Simulation summary

Hf2CN (space group No. 166), (10-14) face, slab: large / r2SCAN / r2SCAN Ead(NH3): -0.85 eV
η-Ta2N3, (100) face, slab: large / r2SCAN / r2SCAN Ead(NH3): -1.24 eV
ErAgTe2 (erbium silver telluride) (space group No. 113), (001) face / r2SCAN / r2SCAN Ead(NH3): -1.26 eV
stannite Cu2HgSnSe4 (space group I-42m), (102) surface / r2SCAN / r2SCAN Ead(NH3): -1.16 eV